Computed values

formula  space group  case  theory  remark  result  observed
monoclinic In2O3  C2/m  -  HSE06@PBE  -  calculated band gap 2.22 eV  In2O3 (cubic, Ia-3): band gap = 2.8 eV
orthorhombic ordered Ga0.75Al0.25N  Amm2  +1% uniaxial strain along [010]  GGA-PBEsol  without LO-TO splitting  highest Γ-point phonon frequency 689 cm^-1  -